## Mn2CoAl in F-43m, Re substituting for Co, 1 in 8
r²SCAN+rVV10 results
remark: doubtful
computed HOMO-LUMO energy gap ΔEHL: 0.000 eV

## Li2MgZnN2 in R3m, rhombohedral
DFT-LDA results
remark: doubtful: it includes the strain energy of another functional's geometry
formation energy per atom: -0.72 eV per atom

## AuAsTe in Pca21, orthorhombic, neutral V(Te) center, 24-atom simulation cell
rVV10 results
DOS near EF (about ±0.4 eV): 0.361 states/eV per atom

## La3Pd in Cmcm, orthorhombic, neutral V(La) center (14-fold site), 24-atom host supercell, Pd-rich regime
DFT (PBEsol) results
E_f: 1.34 eV

## Zr3IrCoNiAl3 in P3, neutral Ir-on-Zr antisite, 27-atom cell, from the pure elements
HSE06 hybrid DFT results
remark: doubtful: it includes the strain energy of another functional's geometry
E_f: 1.58 eV

## Sc2BiO2 in I4/mmm, tetragonal, (101) facet, 3.5 Å slab
r²SCAN+D3(BJ)-ATM results
γ_surf: 0.96 J/m²

## Ba2CuO3 in Immm, orthorhombic, Be(Cu) center, on 1 of 5 sublattice sites
PBEsol+DMFT results
remark: doubtful: the result may have an error that comes from the set-up or the analysis
maximum dynamically screened moment of a d shell in the paramagnetic state: 0.017 μB
largest instantaneous d-shell magnetic moment: 0.358 μB

## Sr3SSe2 in P-3m1, trigonal
DFT-LDA results
remark: doubtful: it includes the strain energy of another functional's geometry
formation energy per atom: -2.30 eV per atom

## PdAu4Al in Amm2, orthorhombic, (010) facet, 8.0 Å slab
r2SCAN meta-GGA results
computed energy gap: 0.00 eV

## IrBi2 in C2/m, monoclinic, (001) facet, 5.8 Å slab
r2SCAN meta-GGA results
remark: doubtful: the cells may differ in a second way, such as a distortion that only some of them made, so their differences needn't come from the stated change
γ_surf: 0.46 J/m²

## Sc2C in P-3m1, trigonal, La(Sc) center, on 1 of 18 sublattice sites
r²SCAN+D3(BJ)-ATM+SOC results
DOS near EF (about ±0.4 eV): 0.741 states/eV per atom

## Sb2S3 in P21/m, monoclinic, nanosheet, 3 layers thick
r²SCAN+rVV10 results
hole effective mass (harmonic mean over directions): 0.206 m0